[HSE06] ordered In0.25Al0.75As [P-43m, No. 215], bromine incorporated on the arsenic sublattice, an ordered alloy: d_min(Br–Al), q = +2 = 2.74 Å, magnitude of the Br displacement from its lattice site for defect charge +2 = 0.03 Å, d_min(Br–Al), q = 0 = 2.47 Å, magnitude of the Br displacement from its lattice site for defect charge 0 = 0.98 Å
[r2SCAN] YAl3N4 [Cm, monoclinic], bromine-for-nitrogen substitution (BrN), ordered alloy, Wyckoff position 2a, coordinated by 4 Al at an average distance of 2.02 Å: d_min(Br–Al), q = +2 = 2.48 Å, magnitude of the Br displacement from its lattice site for defect charge +2 = 0.08 Å